Computed values

LaNbGa in P4/nmm by DFT-r2SCAN -> volume per atom 24.8 Å³ per atom
Ca2Cu5Si3 in Ibam by DFT-r2SCAN -> computed VBM–CBM gap 0.00 eV
hexagonal LaCu2Zn3 in P6/mmm by DFT-r2SCAN -> Drude plasma frequency 5.09 eV, Fermi-surface rms average of vF 6.03 ×10⁵ m/s, electrical resistivity times electron MFP 12.1 ×10⁻¹⁶ Ω m², lowest plasma frequency ωp 4.89 eV, plasma frequency along the direction where it is highest 5.46 eV, resistivity–mean free path product along the best axis 11.3 ×10⁻¹⁶ Ω m²
monoclinic KPbMnBr5 in C2/c by r2SCAN+U+rVV10 -> electron m* at 5° relative to the a–b plane normal 2.0 m0, electron m* at 5° relative to the a axis 3.4 m0, electron mass parallel to the b-axis 3.8 m0